First-principles data

At the HISS level, Cu2 La1 Ni3 (P6/mmm) (-2.4% (0001) biaxial strain) shows a volume of 14.1 A^3/atom. At the SevenNet-0 (machine-learned potential) level, Ge1 Ti1 V1 (P6̄2m) shows a volume of 15.2 A^3/atom.